Computed values

- NbW3 in Fm-3m, (110) slab, slab thickness = 6.7 Å: hybrid DFT (HSE06) calculated electronic band gap 0.00 eV
- Y3Ag2Al in C2/m: HISS atomic volume 24.2 Å^3/atom
- SrZnSb2 in I4/mmm, (100) slab, slab thickness = 8.7 Å: hybrid DFT (HSE06) VBM depth below vacuum 3.91 eV
- CaNi2Ga2 in I4/mmm, (100) surface, 8.1 Å film: DFT (r2SCAN) density of states within about 0.2 eV of the Fermi energy 0.558 states/eV per atom